r²SCAN+U predicts that NaAg3Cu12O8 (R-3m) has a mass density of 6.01 g/cc and a decomposition energy ΔE_d (compound minus competing phases) of 69 meV per atom.
r²SCAN+U predicts that CuK3O3 (P4_2/mnm) has a net magnetic moment μ of 0.00 μ_B/atom.
DFT-r2SCAN predicts that IrNiSi (F-43m) has a pressure coefficient of the highest zone-center phonon frequency of 3.14 cm⁻¹ per GPa, a Grüneisen parameter γ of the highest Γ-point mode of 1.79, a dω/dP of the highest Raman-active mode of 3.14 cm⁻¹ per GPa, a lowest Grüneisen coefficient of Brillouin-zone-centre vibrations with frequencies exceeding 50 cm⁻¹ of 1.79, a bulk modulus under hydrostatic pressure of 232 GPa and a frequency of the highest optical mode at q = 0 neglecting LO–TO splitting of 406 cm^-1.
r²SCAN+rVV10 predicts that TiAlN2 (P4/nmm) has a mass density of 4.81 g/cc, a decomposition energy ΔE_d (compound minus competing phases) of 138 meV per atom, an E_coh of 6.28 eV atom⁻¹ and a DOS at E_F of 0.17 per eV per atom.
DFT-r2SCAN predicts that Fe2TaGa (Fm-3m) (no spin) has a V/N of 12.6 Å³ per atom.
When Ga0.5In0.5P (alloy, F-43m) is measured, the band gap is 1.98 eV. When GaInP2 (phase not stated) is measured, the band gap is 1.83 eV (p-type). DFT-HSE06 gives GaInP2 (Pmn2_1) a theoretical E_g (direct) of 1.73 eV, a theoretical band-gap energy (incl. SOC) of 1.72 eV, a mass density of 4.46 g/cc and a decomposition energy ΔE_d (compound minus competing phases) of 33 meV per atom.
DFT-HSE06 predicts that BiTmO3 (C2/c) (remark: 4f levels left out) has a theoretical bandgap energy of 4.25 eV.
DFT-r2SCAN predicts that orthorhombic scandium tungstate has a high-frequency dielectric constant of 3.01, a min. optical phonon freq. (Γ point) of 28 cm^-1 and a top of the phonon spectrum at Γ with the LO–TO correction applied of 1031 cm^-1.
r²SCAN+rVV10 gives Ga8In4Zn2Li6Se12S5 (P-3m1) a mass density of 4.50 g/cc, a decomposition energy ΔE_d (compound minus competing phases) of 50 meV per atom and an E_coh of 3.44 eV atom⁻¹.
DFT-r2SCAN predicts that a (10-11) slab of Hf3ScB8 (P6/mmm) has a specific surface energy of 3.55 J m⁻².
DFT-HSE06 predicts that GaBeNS (P3m1) has a HSE06 Fermi surface complexity factor for electrons of 1, an effective mass m* of electrons along the axis of smallest mass from the HSE06 hybrid functional of 0.26 m0, a HSE06 electron effective mass along the heaviest direction of 0.52 m0, a minimum vertical separation between the two lowest conduction bands near the CBM (HSE06) of 1.39 eV, an assured n-type complexity factor calculated with the HSE06 hybrid functional of 1 and an assured electron density-of-states effective mass (HSE06) of 0.30 m0.
r²SCAN+U predicts that CdCu2O4 (P2/c) has an incompressibility of 80 GPa.
Boltzmann equation in PET-OMat, on a structure that the potential relaxed and DFT didn't predicts that aluminum orthoborate (R-3c) (temperature: 300) has a wave-like tunneling fraction of κ_L at 300 K from the Boltzmann transport equation with a machine learning potential of 1.35 %, a MLIP-BTE ratio of four-phonon to total scattering for heat-conducting modes at T = 300 K of 3.6 %, a phonon MFP at 50% of cumulative κ_L at 300 K from the Boltzmann transport equation with an MLIP of 33.3 nm, a lattice contribution to the a-axis thermal conductivity at 300 K (MLFF + BTE) of 36.72 W/mK, a BTE-calculated LTC along the b axis at 300 K using a machine-learning force field (MLFF) of 36.72 W/mK and a lattice thermal conductivity along the c axis at 300 K (BTE, MLIP) of 35.92 W/mK.
DFT-HSE06 predicts that Cu4B9Se9 (P-1) has a theoretical bandgap energy of 2.30 eV.
DFT-HSE06 gives normal spinel magnesium orthostannate a theoretical E_g (direct) of 3.77 eV.
Boltzmann equation in r²SCAN gives RbBaIn2P3O12 (P2_13) (temperature: 300) a mean fractional phonon linewidth ⟨Γ/ω⟩ at T = 300 K from r²SCAN of 18.8 %.